TiO<sub>3</sub> (space group Cmcm, orthorhombic)
functional: r2SCAN+D3(BJ)
lowest optical phonon at the zone centre (negative if imaginary): 143.4 cm⁻¹

KAg2Cu3P2 (space group R-3m)
functional: PET-OMAD-S (machine-learned potential)
bulk modulus: 30 GPa

CuYSi (space group P4/nmm, tetragonal)
functional: r²SCAN
resistivity from phonons at 300 K (in the basal plane): 29.34 μΩ cm
resistivity from phonons at 300 K (along c): 60.67 μΩ cm
electron-phonon coupling constant λ: 0.243
electrons' mean free path at 300 K: 7.338 nm

Al<sub>4</sub>Ir<sub>5</sub>Ge (space group P4/mmm, tetragonal), uniaxial strain ∥ [110]: -2%
functional: r²SCAN
volume: 13.6 Å³/atom